compound  case  functional  remark  result
a-InGaZnO4 obtained at a quenching rate of 270 K ps⁻¹  H atom (neighbours Zn at 1.75 Å (which has 3 O), Zn at 1.78 Å (3 O), Ga at 2.05 Å (3 O); nearest O at 2.48 and 2.53 Å; H at 2.20 Å) at an O vacancy holding two H (charge 0; as two H on metals; the missing O was bonded to 1 In, 1 Ga and 2 Zn; nearest metals Ga at 1.8 Å, Zn at 2.0 Å, In at 2.2 Å, Zn at 2.3 Å and In at 3.6 Å)  LAK on r2SCAN geometries  such values missed their lab check, which had only other elements; a learned potential made the glass  C_Q (e²qQ/h) of ²H -0.038 MHz; EFG asymmetry parameter η 0.25
silicon-I  interstitial Cr atom, spin-polarized, total moment 5 μB at charge state +1 and 4 μB at charge state 0  DFT (r2SCAN)  from an extrapolated curve; such barriers missed their lab check, and real ones can be far lower  classical barrier for electron capture at charge state +1 (configuration-coordinate diagram) 0.00 eV; classical hole capture barrier at charge 0 from the configuration coordinate diagram 1.64 eV
I atom transfer from adsorbed MoOI3 to the Si-terminated Mo3Si(110) surface, leaving MoOI2*  -  rev-vdW-DF2  -  molybdenum-iodine distance in the activated complex (bond being broken) 4.04 angstrom; TS imaginary mode frequency with a frozen slab (absolute value) 31 cm⁻¹; net charge on the adsorbate at the saddle point (Bader partitioning) -1.62 e; ΔZPE‡ (forward) -0.02 eV
hydroxylated monoclinic ZrO2(-111) with 4.5×10¹⁴ cm⁻² bridging OH groups  reaction O-Zr(NEtMe)3* + H2O → O-Zr(NEtMe)2(OH)* + HNEtMe (co-reactant's ligand exchange; following O-H* + Zr(NEtMe)4 → O-Zr(NEtMe)3* + HNEtMe; the grafted Zr is bonded to two O of the surface), A = 1.33 nm² per surface cell  r2SCAN+rVV10  -  transition-state interatomic distance of the H–N bond made in the reaction 1.45 angstrom; transition-state interatomic distance of the Zr–O bond made in the reaction 2.42 angstrom; TS bond length of the O–H bond that is cleaved 1.12 angstrom; TS bond length of the Zr–N bond that is cleaved 2.27 angstrom; lower bound on ν_imag at the transition state 492 cm⁻¹